## interstitial Si near the interface of SiO2 on Si(001) (model 3), host a-SiO2, depth from interface 1: 1.0 Å, bonded neighbors: 3 O at q = +2, 1 H and 3 Si at q = 0
HSE06 hybrid DFT results
remark: one site in one model; one charge is only metastable; the defect moves or rebonds away from this site; this method missed its lab check
transition level above valence band of Si (+2/+1): -0.18 eV
transition level below conduction band of Si (+2/+1): 1.31 eV
transition level above valence band of amorphous SiO2 (+2/+1): 3.31 eV
transition level below conduction band of amorphous SiO2 (+2/+1): 4.17 eV